Simulation summary

Within PBEsol, InAl₃P₂Sb₂ in Cm is found to have a formation energy per atom of -0.2 eV per atom.
Within SevenNet-l3i5 (machine-learned potential), Ta₂NbW₅ in P4̄m2 is found to have a minimum optical phonon frequency ω_min at the Γ point (imaginary modes negative) of 103.1 cm⁻¹.
Within HLE16, RbBeAs in P-6m2 is found to have a me* of 0.66 m0.
LiZrIrSn in F4̄3m was studied in PBEsol, where its hole effective mass (harmonic mean over directions) equals 0.663 m0, its G_Hill equals 78.70 GPa, its Young's modulus (Voigt–Reuss–Hill average) equals 201.4 GPa, its elastic stiffness coefficient c11 equals 220.6 GPa and its elastic stiffness coefficient c12 equals 118.3 GPa.
Within HSE06, cubic spinel ZnGa₂O₄ (-0.5% strain applied along the [111] axis) is found to have a computed band gap of 4.4 eV.
KNaTeBr₆ in P312 (+0.5% strain applied along the [112̄0] axis) was studied in B3PW91, where its computed band gap equals 3.7 eV.
Within r²SCAN+D3(BJ), CuSe in Pmmn is found to have a DOS near EF (about ±0.2 eV) of 0.458 states/eV per atom.
Within r2SCAN, CuNiP in F4̄3m is found to have an elastic stiffness coefficient c44 of 68.78 GPa, a Hill-averaged Poisson ratio of 0.333, a polycrystalline longitudinal sound velocity of 5.985 km s⁻¹, an aggregate shear-wave velocity VS of 2.996 km s⁻¹ and a θD^el of 430.9 K.
LaZrSbO6 in P312 was studied in MACE-MPA-0 (machine-learned potential) (remark: without LO-TO splitting), where its highest phonon wavenumber at q = 0 (without LO–TO splitting) equals 626 cm⁻¹.
Within PBEsol, ordered InTe₀.₅Se₀.₅ in P4mm (remark: without LO-TO splitting) is found to have a highest phonon wavenumber at q = 0 (without LO–TO splitting) of 130 cm⁻¹.
Within r2SCAN, Ca₂Au in I4/mmm (in the Ca₂Rh lattice) is found to have a mean carrier speed at the Fermi energy of 5.373 10⁵ m/s, a direction-averaged Drude plasma frequency of 5.258 eV, an in-plane Drude plasma frequency of 5.242 eV, an ωp ∥ c of 5.291 eV, a bulk resistivity × MFP, directional mean of 12.95 10⁻¹⁶ Ω m² and a (ρλ)_ab of 13.07 10⁻¹⁶ Ω m².
MoPt₃ in P4/mmm was studied in MS-PBEl, where its cell volume per atom equals 15 A^3/atom.
LiZnPO₄ in I4̄ was studied in PBEsol, where its elastic stiffness coefficient c13 equals 59.62 GPa, its elastic stiffness coefficient c33 equals 93.83 GPa, its elastic stiffness coefficient c44 equals 41.19 GPa, its Hill-averaged Poisson ratio equals 0.313, its polycrystalline longitudinal sound velocity equals 5.597 km s⁻¹ and its aggregate shear-wave velocity VS equals 2.920 km s⁻¹.
Within r2SCAN, Zn₃SiGe₂P₆ in C2 is found to have a hole effective mass (harmonic mean over directions) of 0.233 m0, a highest zone-center phonon frequency of the computed cell of 472.1 cm⁻¹ and an energy relative to the composition-weighted average of ZnGeP₂ and ZnSiP₂ in their P4̄m2 forms of -0.524 meV/atom.
Sc2O2S in P-3m1 was studied in PBEsol0, where its computed direct band gap equals 4.572 eV.
Mg₃CdZn₂O₆ in P3m1 was studied in PBEsol, where its me* equals 0.28 m0.
La₂GeMoO₈ in I4̄ was studied in PET-MAD-S 1.6 (machine-learned potential), where its cell volume per atom equals 14 A^3/atom.
CoAl₂ in P6̄2m was studied in r²SCAN+rVV10, where its computed band gap equals 0.0 eV.
Co₂NbSi₃ in P4̄m2 was studied in r2SCAN, where its crystal density equals 5.894 g/cc, its mean nearest-neighbour distance equals 2.376 Å, its a-axis lattice constant equals 3.849 Å, its lattice parameter c equals 5.612 Å and its average Nb-site bond length (4 nearest neighbors) equals 2.399 Å.
Within PBEsol, Fe₃PbGe₂ in P6̄m2 is found to have a minimum optical phonon frequency ω_min at the Γ point (imaginary modes negative) of 96.40 cm⁻¹.
MgZnSeS in Pna21 was studied in r²SCAN+D3(BJ), where its computed band gap equals 3.1 eV.
Within N12, Li₂MgPbSe₃S in P1 (remark: doubtful) is found to have a me* of 0.33 m0.
SrSn2SbAs in C2/m was studied in PET-OMAD-S (machine-learned potential), where its formation energy per atom equals -0.5 eV per atom.
Mg4Au4GaHg3 in P-43m was studied in HSE06, where its computed band gap equals 0.0 eV.
Nb₃Au in Pm3̄n (+1.5% equibiaxial strain in (111)) was studied in PBEsol, where its minimum optical phonon frequency ω_min at the Γ point (imaginary modes negative) equals 79.44 cm⁻¹.
Within HSE06, Pt₃Ni₂Au in P4/mmm (at a pressure of 2.5 GPa) (remark: doubtful; without LO-TO splitting) is found to have a highest phonon wavenumber at q = 0 (without LO–TO splitting) of 255 cm⁻¹.
Within r²SCANh, ZnAlAsS in R3m is found to have a computed direct band gap of 2.368 eV.
LuGeNO₂ in Imma (in the LaGeNO₂ lattice) was studied in r2SCAN, where its mean nearest-neighbour distance equals 2.055 Å and its average Lu-site bond length (11 nearest neighbors) equals 2.713 Å.
Within DD-PBE0, BaCaMgTe₃ in Cmcm is found to have a computed direct band gap of 2.606 eV.
Within PET-MAD-S 1.6 (machine-learned potential), wurtzite MgTe (-2% strain applied along the [112̄0] axis) (remark: without LO-TO splitting) is found to have a highest phonon wavenumber at q = 0 (without LO–TO splitting) of 281 cm⁻¹.
Within EAM (force field), CoPt₂Ni in C2/m is found to have a cell volume per atom of 13 A^3/atom.
V2W in P-3m1 was studied in r2SCAN, where its a-axis lattice constant equals 4.259 Å, its lattice parameter c equals 2.700 Å, its crystal density equals 11.19 g/cc and its mean nearest-neighbour distance equals 2.611 Å.